DFT results

Y2Ir3Si5 (Ibam) | r2SCAN | reflectance (450 nm): 39 % | reflectance (550 nm): 38 % | reflectance (633 nm): 42 % | reflectance (650 nm): 44 %
CsLiCdP2O7 (Pmc21) | r2SCAN | r2SCAN gap without the coupling: 4.48 eV
ZrCrP (I4/mmm) | r2SCAN | interband ε2 (3 eV): 15 | interband ε2 (5 eV): 12
Rb3I2Br (P-3m1) | r2SCAN+rVV10 | mean electron effective mass: 0.36 m_e
KCu2MoCl8 (P-1) | r2SCAN+U+rVV10 | effective density of valence states at 300 K: 3e+20 per cm³ | distance to the next valence band of its spin: 0.25 eV | distance to the valence top of the other spin: 0.42 eV
CaAcPH2 (Cmcm) | r2SCAN | electron mass (along c): 0.25 m_e | electron mass (along b): 0.47 m_e | electron mass (along a): 0.47 m_e
C6H18Cl2CoN18O4 (P1) | r2SCAN+rVV10 | electrons per atom (filled shells, Co 3d): 7.5 | band centre from the valence band top (filled shells, Co 3d): -1.46 eV | electrons per atom (filled shells, C 2p): 1.9 | band centre from the valence band top (filled shells, C 2p): -7.02 eV | electrons per atom (filled shells, O 2p): 4.6 | band centre from the valence band top (filled shells, O 2p): -5.54 eV
Sc4AgZnAl2 (R-3m) | r2SCAN | plasma frequency: 3.16 eV | rms Fermi velocity: 3.36 ×10⁵ m/s | resistivity times mean free path: 17.9 ×10⁻¹⁶ Ω m² | lowest plasma frequency: 3.15 eV | highest plasma frequency: 3.17 eV | resistivity times mean free path along best axis: 17.8 ×10⁻¹⁶ Ω m²
Zr2RhCu (Amm2) | r2SCAN | interband ε2 (0.5 eV): 94 | interband ε2 (0.75 eV): 66 | interband ε2 (1 eV): 44 | interband ε2 (1.25 eV): 35 | interband ε2 (1.5 eV): 26 | interband ε2 (2 eV): 17
Sc2CoZnC (P4/mmm) | r2SCAN (remark: metallic, and in good metals electrons carry most of the heat) | bulk over shear modulus: 1.59 | longitudinal sound speed: 6.64 km/s | transverse sound speed: 3.89 km/s | mean sound speed: 4.31 km/s | Debye temperature: 520 K | minimum lattice thermal conductivity: 1.3 W/(m K)
Rb2CaCu3F12 (C2/m) | r2SCAN | states at the Fermi level per eV per atom of its element (Ca 3d): 0.002 | states at the Fermi level per eV per atom of its element (Cu 3d): 0.86 | states at the Fermi level per eV per atom of its element (F 2p): 0.11
Zr4Nb2Ga3C3 (C2/c) | r2SCAN | resistivity times mean free path along worst axis: 38.6 ×10⁻¹⁶ Ω m²
SnGe2F8 (C2/m) | r2SCAN+rVV10 | formation energy: -2.43 eV/atom
Ca3Ir2Zn3 (Pnma) | r2SCAN | resistivity times mean free path along worst axis: 40.4 ×10⁻¹⁶ Ω m²
Fe5Ir (P4/mmm) | r2SCAN | interband ε2 (3 eV): 19 | interband ε2 (5 eV): 6.7
C24H24O18Yb2 (P-1) | r2SCAN+rVV10 | energy above hull: 126 meV/atom | cohesive energy: 5.18 eV/atom | density: 2.38 g/cm³ | formation energy with spin-orbit coupling: -0.815 eV/atom
Pr2Cu2O5 (Pbam) | r2SCAN (remark: 4f levels left out; 4f moments left out) | gap slope with pressure: -7.9 meV/GPa | calculated gap slope with log volume: 1.07 eV | calculated least direct gap slope with log volume: 0.87 eV | log moment slope with log volume: 0.38 | hydrostatic bulk modulus: 135 GPa
MgPd4Cu3 (P4/mmm) | r2SCAN | reflectance (450 nm): 55 % | reflectance (550 nm): 61 % | reflectance (633 nm): 64 % | reflectance (650 nm): 64 %
LaAsO3 (P21/m) | r2SCAN | electron density of states mass: 2.0 m_e | effective density of conduction states at 300 K: 6.9e+19 per cm³ | distance to the next conduction band: 0.69 eV | hole mass: 1.3 m_e | hole density of states mass: 2.7 m_e | effective density of valence states at 300 K: 1.1e+20 per cm³
Pt5Cu (C2/m) | r2SCAN | elastic constant (C44): 51.6 GPa | elastic constant (C55): 81.8 GPa | elastic constant (C66): 90.3 GPa | elastic constant (C15): -14.0 GPa | elastic constant (C25): 8.6 GPa | elastic constant (C35): -3.3 GPa
full-Heusler Fe2NbAl | r2SCAN | mean Bader basin volume (Fe): 15.8 Å³ | mean Bader basin volume (Nb): 12.9 Å³ | mean Bader basin volume (Al): 6.1 Å³
Hf2CoIr (Fm-3m) | r2SCAN | wavelength (dip in reflectance): 450 nm | reflectance (dip in reflectance): 40 %
CdP2O6 (P212121) | r2SCAN | hole mass (along c): 4.2 m_e | hole mass (along b): 9.6 m_e | hole mass (along a): 15 m_e
V6CrGe (Amm2) | r2SCAN | field gradient Vzz (Cr): -3.16 ×10²¹ V/m² | field gradient's asymmetry (Cr): 0.25 | quadrupole coupling size (Cr): 11.5 MHz | highest NQR line (Cr): 5.79 MHz | field gradient Vzz (Ge): -2.37 ×10²¹ V/m² | field gradient's asymmetry (Ge): 0.46
LiCoN (Pnma) | r2SCAN shifted to the HSE06 gap | refractive index at long wavelengths: 4.42 | electronic permittivity: 19.5 | refractive index at 589 nm: 3.60 | birefringence at long wavelengths: 2.381 | birefringence at 589 nm: 1.494 | onset of direct absorption at 1 per μm: 1.23 eV
Ag2SiSe3 (Cmc21) | r2SCAN+rVV10 | calculated least direct gap: 1.24 eV
Ba3Sr2Cl10 (R-3m) | r2SCAN+rVV10 | energy above hull: 22 meV/atom | cohesive energy: 4.55 eV/atom | density: 3.41 g/cm³
hexagonal Li2O2 (P63/mmc) | r2SCAN | field gradient Vzz (O): 30.7 ×10²¹ V/m² | field gradient's asymmetry (O): 0.00 | quadrupole coupling size (O): 19.0 MHz | highest NQR line (O): 5.70 MHz
NaTaO3 (Cmcm) | r2SCAN | distance to the next valence band: 0.16 eV
LiInCl4 (C2/m) | r2SCAN+rVV10 | mean Bader basin volume (Li): 3.6 Å³ | mean Bader basin volume (In): 13.6 Å³ | mean Bader basin volume (Cl): 30.1 Å³
Ra2Pt3O8 (C2/m) | r2SCAN | electron density of states mass: 7.2 m_e | effective density of conduction states at 300 K: 4.8e+20 per cm³ | distance to the next conduction band: 0.25 eV | hole mass: 2.0 m_e | hole density of states mass: 2.6 m_e | effective density of valence states at 300 K: 1.1e+20 per cm³
Ca2CuRuO6 (C2) | r2SCAN+U | states at the Fermi level per eV per atom of its element (Ca 3d): 0.009 | states at the Fermi level per eV per atom of its element (Cu 3d): 0.045 | states at the Fermi level per eV per atom of its element (Ru 4d): 0.25 | states at the Fermi level per eV per atom of its element (O 2p): 0.071